Simulation summary

Calculations on the etch step (*Ge)2(*GeH)GeH + H2O(g) → (*Ge)2(*GeH)Ge(OH) + H2(g) (H2O replacing H) on H-terminated Ge(100)-(2×1) (one H per dimer atom) (1.28 nm² cell) with HSE06-D3(BJ)//r²SCAN+rVV10 (remark: its k-points omit Γ, so the gap may be too wide) yield a slab LUMO energy vs. vacuum after reaction, with any gas-phase product removed of -3.39 eV.

With HSE06-D3(BJ)//r²SCAN+rVV10, we obtain for the etch step (*O)3SiCl + HF(g) → (*O)3SiF + HCl(g) (HF replacing Cl) on α-cristobalite SiO2(101) surface with 4.9 single silanols/nm² (1.63 nm² cell) a slab LUMO energy vs. vacuum after reaction, with any gas-phase product removed of -1.40 eV.

Calculations on the etch step (*Si)(*SiH)2Si(OH) + H2O(g) + NH3(g) → (*Si)(*SiH)Si(OH)2 + *SiH2 + NH3(g) (H2O breaking the Si-Si chain bond, with NH3 as the proton's relay) on (110)-oriented silicon in which every top surface atom carries one H atom (1.25 nm² cell) with HSE06-D3(BJ)//r²SCAN+rVV10 (remark: its k-points omit Γ, so the gap may be too wide) yield a slab LUMO energy vs. vacuum after reaction, with any gas-phase product removed of -2.83 eV.

With HSE06-D3(BJ)//r²SCAN+rVV10, we obtain for the reaction N-SiH2Cl* + NH2 → N-SiHCl* + NH3 (hydrogen abstraction by a radical; following N-H* + SiH2Cl2 → N-SiH2Cl* + HCl; the grafted Si is bonded to one NH of the surface) on β-phase Si3N4(0001) at coverages of 6.0 NH2 nm⁻² and 6.0 NH nm⁻² (1.50 nm² cell) an energy of the slab's lowest unoccupied state relative to the vacuum level after reaction and removal of any gas-phase product of -2.55 eV.

Calculations on the etch step (*Si)3CH + H2O(g) → (*Si)3C(OH) + H2(g) (H2O replacing H) on 4H-SiC(000-1), with one H on each top C atom (0.98 nm² cell) with HSE06-D3(BJ)//r²SCAN+rVV10 (remark: on the hexagonally stacked one of this polytype's two terraces) yield a slab LUMO energy vs. vacuum after reaction, with any gas-phase product removed of -1.25 eV.

Calculations on the etch step (*Si)2(*SiH)Ge(OH) + H2O(g) + H2O(g) → (*Si)(*SiH)Ge(OH)2 + *SiH + H2O(g) (H2O breaking the Ge-Si back bond, with a second H2O as the proton's relay) on Si0.5Ge0.5(100)-(2×1):H (one H per dimer atom) (at the Ge that starts bonded to O at 1.81, Si at 2.40, Si at 2.41 and Si at 2.46 Å, whose 2.41 Å bond breaks, 1.22 nm² cell) with r²SCAN+rVV10 (remark: its k-points omit Γ, so the gap may be too wide; one random arrangement of the alloy) yield a slab LUMO energy vs. vacuum after reaction, with any gas-phase product removed of -3.34 eV.

Calculations on the reaction O-H* + SiMe3(NMe2) → O-SiMe3* + HNMe2 (first ligand exchange) on hydroxylated monoclinic HfO2(-111), with 2.3 terminal OH, 2.3 bridging OH and 2.3 H2O per nm² (1.31 nm² cell) with HSE06-D3(BJ)//r²SCAN+rVV10 yield an energy of the slab's lowest unoccupied state relative to the vacuum level after reaction and removal of any gas-phase product of -1.22 eV.

Calculations on the reaction N-AlEt2* + H → N-AlEt(CH2CH2)* + H2 (hydrogen abstraction by a radical; following N-H* + AlEt3 → N-AlEt2* + C2H6; the grafted Al is bonded to one N and one NH2 of the surface) on (10-10) face of AlN with all outermost Al singly NH2-terminated and all outermost N singly H-terminated (0.93 nm² cell) with HSE06-D3(BJ)//r²SCAN+rVV10 yield an energy of the slab's lowest unoccupied state relative to the vacuum level after reaction and removal of any gas-phase product of -1.40 eV.